First-principles data

Crystal  Symmetry  System  Method  Remark  Defect formation enthalpy ΔH_f [eV]
MnS  R-3m  neutral S interstitial, 28-atom cell, Mn-rich  PET-OMat-S (machine-learned potential)  -  3.44
monoclinic MoTe2 (molybdenum ditelluride)  P21/m  neutral He interstitial (He_i), 24-atom host supercell, chemical potentials taken from the elemental phases  MACE-MPA-0 (machine-learned potential)  doubtful: it includes the strain energy of another functional's geometry  0.42
chalcopyrite lithium indium telluride  -  neutral Li interstitial (Li_i), 32-atom host supercell, chemical potentials taken from the elemental phases  LDA  doubtful: it includes the strain energy of another functional's geometry  -0.45
WTe2 (tungsten ditelluride)  -  neutral Te vacancy defect (VTe) (site 1 of 2) in a sheet, in the tungsten-rich limit, using a cell of 36 atoms  PET-OMAD-S (machine-learned potential)  -  2.09
trigonal BaI2 (barium iodide)  P31m  neutral I vacancy defect (VI) (4-fold site), in the barium-rich limit, using a cell of 27 atoms  PBE  doubtful  0.33
orthorhombic MgTe (magnesium telluride)  Cmc21  neutral Te vacancy defect (VTe), in-plane strain: +1.5% biaxial, plane: (10-10), cell size: 32 atoms, μ_Mg at the Mg-rich limit  MACE-MPA-0 (machine-learned potential)  -  2.02
hexagonal NbSiC2  P63mc  neutral Si vacancy defect (VSi), 32-atom host supercell, chemical potentials taken from the elemental phases  PBEsol  doubtful: it includes the strain energy of another functional's geometry  4.58
monoclinic InAlN2  Cm  neutral In interstitial (In_i), 36-atom host supercell, chemical potentials taken from the elemental phases  r2SCAN  doubtful: it includes the strain energy of another functional's geometry  7.59
cubic Mn2Co21B6  Fm-3m  neutral Mn-on-Co antisite (MnCo) (14-fold site), 29-atom host supercell, chemical potentials taken from the elemental phases  PBEsol  -  0.02
PtNiGeSi  P21/m  neutral Ge-on-Pt antisite, 32-atom cell, from the pure elements  PET-OMat-S (machine-learned potential)  -  2.29
orthorhombic Ca3Al2Ge2  Immm  neutral Ca vacancy defect (VCa) (7-fold site), 35-atom host supercell, chemical potentials taken from the elemental phases  PET-OMat-S (machine-learned potential)  -  2.06
orthorhombic WMoN2  Pmm2  neutral Mo vacancy defect (VMo), 32-atom host supercell, chemical potentials taken from the elemental phases  LDA  -  -0.92
orthorhombic Mg3ZnO4  Cmmm  neutral Zn-on-Mg antisite (ZnMg) (site 2 of 2), 32-atom host supercell, chemical potentials taken from the elemental phases  r2SCAN  -  2.88
Nb2VCN2  I4/mmm  neutral Nb-on-V antisite, 30-atom cell, from the pure elements  WC  doubtful: it includes the strain energy of another functional's geometry  -0.35
InGaAlAs3  P3m1  neutral Ga-on-Al antisite, 24-atom cell, from the pure elements  AM05  doubtful: it includes the strain energy of another functional's geometry  0.18
Be5Zr  P6/mmm  neutral Zr vacancy, 54-atom cell, Zr-rich  MACE-MPA-0 (machine-learned potential)  -  3.59